surface reaction between N(CH3)2* and CH3OH* giving HN(CH3)2* and CH3O* on molybdenum (110)
functional: optB88-vdW//rev-vdW-DF2
remark: the same calculation in rev-vdW-DF2 missed its lab check
activation energy relative to the separately adsorbed reactants: 0.41 eV

free-standing HfO2 slab (parent phase: monoclinic P21/c, orientation: (-111), cation layers: 2), surface loading of 4 H2O for every 44 Å² of each face
functional: r2SCAN+rVV10
remark: not checked against measurements
interlayer relaxation between cation layers 1 and 2 relative to the bulk (numbered from the surface, averaged over both faces): -0.3 %